r²SCAN gives SrThO3 (Pnma) a net magnetic moment μ of 0.0 μB per atom.
r2SCAN+rVV10 gives Hf₃KTe₆ (P3̄1m) a net magnetic moment μ of 0.0 μB per atom.
r²SCAN predicts that Cs2O3(ClO4) (Amm2) (remark: the magnetic order is undecided) has a net magnetic moment μ of 0.1 μB per atom.
r²SCAN gives Sn₃Al₃Ce₂ (Pmmm) a net magnetic moment μ of 0.0 μB per atom.